Calculated properties

formula & space group & theory & largest N–ligand distance in the first coordination shell [Å] \\
\hline
Hf4ZrC2N3 & Imm2 & PBE & 2.334 \\